crystal; symmetry; case; method; calculated max. energy gap near E_F [eV]; calculated energy separation between the highest filled and lowest empty states [eV]
Bi2 O10 Se3; C2/c; Si-for-Se substitution (SiSe) (3-fold site), substituted fraction x = 1/6; DD-r2SCANH; 6.179; 6.179